First-principles data

Formula, Space group, Case, Method, IP [eV]
Ba2TiS3Se, Immm, "(010) surface, 9.8 Å film", r2SCAN meta-GGA, 4.50
tin nickel fluoride Sn2NiF6, "P-3, #147", "two-dimensional structure, 2 monolayers", LDA+U, 7.04
Al2InP2Sb(100) slab, "I-4m2, #119", thickness t = 8.2 Å, r2SCAN meta-GGA, 5.13
CaPb2Br6, -, sheet, r2SCAN meta-GGA, 7.31